First-principles data

r2SCAN+U run on Na3CoIn3O8 (R-3m) finished: effective density of valence states at 300 K = 3.1e+20 per cm³, distance to the next valence band of its spin = 0.00 eV, distance to the valence top of the other spin = 0.11 eV
r2SCAN+U run on Na2TlMoF6 (P21/c) finished: effective density of valence states at 300 K = 2.5e+20 per cm³, distance to the next valence band of its spin = 0.00 eV, distance to the valence top of the other spin = 1.91 eV
r2SCAN+rVV10 run on CuH8C10O4F6 (P-1) finished: effective density of valence states at 300 K = 1.3e+21 per cm³, distance to the next valence band of its spin = 0.49 eV, distance to the valence top of the other spin = 0.33 eV
r2SCAN+U run on Ag2GaCrF8 (Cmmm) finished: effective density of valence states at 300 K = 3.8e+20 per cm³, distance to the next valence band of its spin = 0.13 eV, distance to the valence top of the other spin = 0.19 eV
r2SCAN+U+rVV10 run on NiFe2I6Br2 (P-3) finished: effective density of valence states at 300 K = 7.7e+19 per cm³, distance to the next valence band of its spin = 0.00 eV, distance to the valence top of the other spin = 0.24 eV
r²SCAN run on BaCuTiSe3 (Cmcm) finished: effective density of valence states at 300 K = 2.2e+20 per cm³, distance to the next valence band of its spin = 0.00 eV, distance to the valence top of the other spin = 0.28 eV
r2SCAN+U+rVV10 run on CsErMnCl6 (P312) finished: effective density of valence states at 300 K = 7.8e+20 per cm³, distance to the next valence band of its spin = 0.00 eV, distance to the valence top of the other spin = 1.05 eV
r²SCAN run on ScPaV2O8 (I-4) finished: effective density of valence states at 300 K = 4.9e+19 per cm³, distance to the next valence band of its spin = 0.31 eV, distance to the valence top of the other spin = 2.43 eV